monoclinic BaPbF₆ (barium hexafluoroplumbate(IV)) (space group No. 12); G0W0@r²SCAN (with r²SCAN's spin-orbit coupling added); calculated smallest direct gap from G0W0 with spin-orbit coupling: 6.03 eV; smallest vertical gap minus band gap by single-shot GW including spin-orbit effects: 0.00 eV
rhombohedral PdAgH (space group No. 160); anisotropic Eliashberg theory in r²SCAN; anisotropic Eliashberg T_c (r2SCAN): 0.6 K
monoclinic RbNaZnTe₂ (space group No. 12); r²SCAN+rVV10; net magnetization: 0.0 μ_B/atom
rhombohedral Pb₂DyTaO₆ (space group No. 146); PBEsol; volume per atom: 14 A^3/atom
Hf2NbHS6 (space group R3m); r²SCAN+D4; conduction-band effective mass: 0.59 m0
hexagonal V₄AlGeC₂ (space group No. 187); anisotropic Eliashberg theory in PBEsol; superconducting critical temperature T_c (anisotropic Migdal–Eliashberg): 0.0 K
cubic Rh₂FeGa (space group No. 225); phonons alone in PBEsol, with the spins held in order, at 300 K; intrinsic (phonon-limited) resistivity ρ at 300 K: 6.85 uOhm cm; phonon-limited electron mean free path at 300 K: 45.1 nm
hexagonal Ca₃Mg₃Pd₂Pt (space group No. 189); phonons alone in r²SCAN, at 300 K; r2SCAN electron mean free path at 300 K: 19.1 nm
orthorhombic Mn₂Fe₃B₄ (space group No. 71); r2SCAN; bulk elastic modulus: 201 GPa
MgNi2Si2 (space group I4/mmm); r2SCAN; net magnetization: 0.0 μ_B/atom
LiPt2Al (space group P4/mmm); r2SCAN; mass per unit volume: 13.12 g/cm³; E_coh per atom: 5.10 eV per atom; total DOS at the Fermi energy: 0.19 per eV per atom
MgInN (space group P-3m1); r²SCAN+rVV10; planar-surface α_s: 42 %; −ε_1/ε_2 at 633 nm: 0.57; reflectance R at λ = 633 nm: 62 %
cubic CaMg₄Rh₆Sb₆ (space group No. 229); r2SCAN; heat of formation: -0.5 eV per atom
tetragonal SrZrSe₂ (space group No. 123); PBEsol; volume per atom: 24 A^3/atom
orthorhombic Ga₃SbSe₂Br₂ (space group No. 44); HSE06; E_hull (compound itself excluded from the hull): 28 meV per atom
triclinic KBa₄Nb₃S₁₂ (space group No. 1); r²SCAN+rVV10; net magnetization: 0.0 μ_B/atom
monoclinic AgHgGaTe₃ (space group No. 9); HSE06 with spin-orbit coupling; Rashba parameter at the conduction band minimum (HSE06): 0.21 eV Å; Rashba parameter at the valence band maximum (HSE06): 0.55 eV Å; overall uniaxial spin fraction at the conduction band minimum in HSE06: 88 %; offset of the smallest direct gap above the band gap from the HSE06 hybrid functional with spin-orbit interaction: 0.00 eV; overall uniaxial spin fraction at the valence band maximum in HSE06: 93 %; valence-band-edge valley splitting calculated with HSE06: 0.000 meV
tetragonal LiCrS₂ (space group No. 141); HSE06; calculated E_g^dir: 1.11 eV
monoclinic LiAuS₂ (space group No. 12); HSE06; calculated E_g^dir: 1.80 eV
rhombohedral barium metatitanate; r²SCAN+rVV10; mass per unit volume: 6.03 g/cm³; E_hull (compound itself excluded from the hull): -49 meV per atom; E_coh per atom: 6.63 eV per atom; vs experimental value: BaTiO3 (P4mm): density = 6.02 g/cm³ (300 K)
tetragonal ScGeB (space group No. 109); r2SCAN; mass per unit volume: 5.19 g/cm³; E_hull (compound itself excluded from the hull): 264 meV per atom; E_coh per atom: 5.17 eV per atom; total DOS at the Fermi energy: 0.08 per eV per atom
rhombohedral NbTcO₆ (space group No. 146); r²SCAN+rVV10; heat of formation: -2.0 eV per atom
orthorhombic KCuBeSiSe₄ (space group No. 40); r²SCAN+rVV10; mass per unit volume: 4.00 g/cm³; E_coh per atom: 3.81 eV per atom
BiThTe (space group Immm); r²SCAN+rVV10; volume per atom: 34 A^3/atom
monoclinic PaSbO₄ (space group No. 8); r2SCAN; net magnetization: 0.0 μ_B/atom
fluorite protactinium(IV) oxide; r2SCAN; mass per unit volume: 10.87 g/cm³; E_coh per atom: 7.85 eV per atom; total DOS at the Fermi energy: 0.649 per eV per atom; vs experimental value: density = 10.45 g/cm³ (298 K)
trigonal RbTiO(BO₃) (space group No. 143); r²SCAN, static, by perturbation theory; static powder SHG coefficient: 9.36 pm/V; directional maximum of static d_SHG for like polarizations: 14.68 pm/V
hexagonal LiYPb (space group No. 186), nonmagnetic calculation; r2SCAN; volume per atom: 24 A^3/atom
InSeCl (space group Pmmn); HSE06; calculated band gap: 1.6 eV
monoclinic LiCuO₂ (space group No. 12); r²SCAN+rVV10; mass per unit volume: 4.66 g/cm³; E_hull (compound itself excluded from the hull): 30 meV per atom; E_coh per atom: 4.15 eV per atom
K2PbO3 (space group Cmc21); r2SCAN; hydrostatic piezoelectric coefficient d_h: 1.9 pC/N; minimum principal piezoelectric strain coefficient for a field along the polar axis: -11.1 pC/N; highest piezoelectric charge constant in shear: 29.3 pC/N; largest squared coupling factor of the thickness-shear mode: 12.5 %
hexagonal NaPtB (space group No. 194); r2SCAN; mass per unit volume: 7.52 g/cm³; E_coh per atom: 4.58 eV per atom; total DOS at the Fermi energy: 0.286 per eV per atom